Compound & Case & Theory & Ionization energy [eV] \\
\hline
BaSnS$_{2}$ & slab model of the (010) surface, thickness ~12 Å, Ca replacing the outermost Ba atoms & r2SCAN+rVV10 & 4.5 \\